LiSrH2F (P-3m1)
functional: r2SCAN
average volume per atom: 11.0 A^3/atom

SmPaN2 (samarium protactinium nitride) (R-3m, rhombohedral)
functional: r2SCAN
E_f: -1.80 eV/atom